First-principles data

* Ag4Au5Zn in P4/mmm: DFT (r2SCAN) spectral reflectance R(λ) at 450 nm 53 %, spectral reflectance R(λ) at 550 nm 81 %, spectral reflectance R(λ) at 633 nm 92 %, spectral reflectance R(λ) at 650 nm 92 %
* C6H7Br2N in P21/c: r2SCAN+rVV10 E_above_hull 179 meV/atom, atomization energy per atom 4.52 eV atom⁻¹, crystallographic density D_x 2.20 g/cc
* ThFe2C2 in I4/mmm: DFT (r2SCAN) magnitude of m_s(Fe) with SOC 1.01 μ_B
* TlIn2AcBr6 in R3: r2SCAN+rVV10 VB1–VB2 splitting 0.20 eV
* CuMg14CoO16 in Pmmm: r2SCAN+U Co quadrupolar coupling magnitude 105 MHz, frequency of the uppermost Co NQR line 22.0 MHz
* CsUCl5 in C2/c: hybrid DFT (HSE06) highest U on-site moment magnitude within atom-centered spheres 1.86 μ_B
* HfZrZnAl in I-4m2: DFT (r2SCAN) plasma energy ħω_p 3.98 eV, root-mean-square Fermi velocity 3.83 ×10⁵ m/s, λ × ρ_0 13.1 ×10⁻¹⁶ Ω m², lowest plasma frequency ω_p 2.79 eV, largest intraband plasma frequency 4.46 eV, product of resistivity and electron mean free path along the most favourable axis 10.6 ×10⁻¹⁶ Ω m²
* TlSrVS4 in P21/m: r2SCAN+rVV10 44 component of the elastic stiffness tensor in Voigt notation 8.9 GPa, 55 component of the elastic stiffness tensor in Voigt notation 16.9 GPa, 66 component of the elastic stiffness tensor in Voigt notation 4.9 GPa, 15 component of the elastic stiffness tensor in Voigt notation -13.1 GPa, 25 component of the elastic stiffness tensor in Voigt notation -1.2 GPa, 35 component of the elastic stiffness tensor in Voigt notation 2.9 GPa
* Bi2WO6 in C2/m: r2SCAN + SOC bandgap (r2SCAN, SOC included) 2.29 eV
* La4MgSi3O13 in P63: DFT (r2SCAN) calculated E_gap 5.2 eV
* Ag7Al3 in C2/m: DFT (r2SCAN) volume per atom 17 Å^3/atom
* beta-carborundum: r2SCAN + SOC depth of the split-off band below the valence-band maximum 0.014 eV, magnitude of the valence-band spin splitting 0.00 meV, conduction-band spin splitting 0.00 meV
* Sr2Mg4Zn3Al in P-4m2: DFT (r2SCAN) Al quadrupolar coupling magnitude 6.31 MHz, frequency of the uppermost Al NQR line 1.89 MHz
* C4H12O3P2 in C2/c: r2SCAN+rVV10 average atomic basin volume of carbon from Bader analysis 13.0 Å³, average atomic basin volume of hydrogen from Bader analysis 6.2 Å³, average atomic basin volume of phosphorus from Bader analysis 4.2 Å³, average atomic basin volume of oxygen from Bader analysis 17.8 Å³
* TaOBrCl2 in C2/m: r2SCAN+rVV10 shifted to the HSE06 gap photon energy at which the direct absorption coefficient reaches 1 μm⁻¹ 3.79 eV, calculated offset of the absorption onset above the band gap 0.00 eV, photon energy at which the direct absorption coefficient reaches 10 μm⁻¹ 3.97 eV, direct-transition absorption coefficient α(589 nm) 0.00 per μm, ideal solar conversion efficiency of a 0.5 micron thick PV cell without phonon-assisted absorption 0.3 %
* Mg5In in Cmmm: DFT (r2SCAN) plasma energy ħω_p 7.34 eV, root-mean-square Fermi velocity 11.1 ×10⁵ m/s, λ × ρ_0 10.5 ×10⁻¹⁶ Ω m², lowest plasma frequency ω_p 7.22 eV, largest intraband plasma frequency 7.42 eV, product of resistivity and electron mean free path along the most favourable axis 10.3 ×10⁻¹⁶ Ω m²
* ScPtB4 in Pbam: DFT (r2SCAN) calculated energy gap including spin-orbit interaction 0.00 eV
* RbTlCl3 in R-3: r2SCAN+rVV10 shortest Tl–Cl bond length 2.60 Å, shortest Rb–Cl bond length 3.29 Å
* HfTa3Cr8 in P3m1: DFT (r2SCAN) 5d-projected electron count per Hf site in the occupied bands 3.1, Hf 5d-band center vs. E_F (occupied states) -2.22 eV, 5d-projected electron count per Ta site in the occupied bands 3.9, Ta 5d-band center vs. E_F (occupied states) -2.35 eV, 3d-projected electron count per Cr site in the occupied bands 5.2, Cr 3d-band center vs. E_F (occupied states) -2.02 eV
* Ba3Sb2O in Cmcm: r2SCAN+rVV10 shortest Ba–O bond length 2.56 Å, NN Sb–Sb separation 2.86 Å
* Ti3VSb2(PO4)6 in R3: r2SCAN+U volume per atom 13 Å^3/atom
* TaNbMoFe in F-43m: DFT (r2SCAN) average Bader charge of Ta 0.64 e, average Bader charge of Nb 0.78 e, average Bader charge of Mo -0.76 e, average Bader charge of Fe -0.66 e
* antimony sulfochloride in Pnma: r2SCAN+rVV10 5s-projected electron count per Sb site in the occupied bands 1.9, centre of gravity of the occupied Sb 5s states with respect to the top of the valence band -7.72 eV, 5p-projected electron count per Sb site in the occupied bands 2.2, 3p-projected electron count per S site in the occupied bands 4.5, centre of gravity of the occupied S 3p states with respect to the top of the valence band -2.60 eV, 3p-projected electron count per Cl site in the occupied bands 5.5
* RaZnO2 in P3121: r2SCAN shifted to the HSE06 gap n(0) 1.94, optical dielectric constant 3.75, n at 589 nm 1.99, Δn(λ → ∞) 0.010, Δn(589 nm) 0.009, Abbe number 24